Simulation summary

Calculations on Pb2HgO2I2 (C2/m) with r²SCAN+rVV10 yield a mean on site force constant (Pb) of 85 N/m, a mean on site force constant (Hg) of 174 N/m, a mean on site force constant (O) of 127 N/m and a mean on site force constant (I) of 41 N/m.